First-principles data

Within r2SCAN+U, Li2Cr3RuO8 [P4_332] is found to have a formation energy from the elements of -2.12 eV per atom. Within r2SCAN+U, Ca2CrO4 [Cmce] is found to have a density ρ of 4.01 g/cm^3.